Formula & System & Functional & Remark & Core-level Co 2p3/2 binding energy (from the Fermi level, calibrated to one measured line) [eV] \\
\hline
bare Co(0001) & surface Co atom (bonded to H and 9 Co; level with the adsorbate-free surface's top heavy atom; one of 6 alike) beside reacted GeH4 (split into GeH (on Co) and 3 × H (on Co)), coverage 1.19 per nm² & r²SCAN ΔSCF on r²SCAN+rVV10 geometries & its lab check passed, but had no case like this; its calibration, in a metal, may not carry over; other products may be lower; about the mean of a spin-split line & 778.41 \\